Ru3B (P-6m2); r²SCAN; formation energy per atom: -0.09 eV per atom
Be$_{3}$Co$_{2}$ (R$\bar{3}$m); r²SCAN; formation energy per atom: -0.15 eV per atom
LiPtIn2 (Fm-3m); r2SCAN+rVV10; formation energy per atom: -0.59 eV per atom
ClO$_{2}$Os (P4/mmm); r²SCAN; formation energy per atom: -0.85 eV per atom